Simulation summary

When a parallel bilayer of H-WTe2 on ZrS2 in AbC CaC stacking (sites lettered from the bottom, anions in capitals, strained to a common lattice) is calculated with optB86b-vdW (remark: not checked against measurements; rough, as the gap is nearly or fully closed; sensitive to the choice of valence shells), the energy relative to AbC AbA stacking is 90.29 meV per unit cell and the interlayer distance between facing atomic planes is 3.743 Å.
When a parallel bilayer of H-WTe2 on PtS2 midway between AbC AbA and AbC BcB stacking (sites lettered from the bottom, anions in capitals, strained to a common lattice) is calculated with DFT (LDA) (remark: not checked against measurements), the energy relative to AbC AbA stacking is 14.66 meV per unit cell, the interlayer distance between facing atomic planes is 3.167 Å and the out-of-plane potential difference (top minus bottom, in vacuum) is 360.1 mV.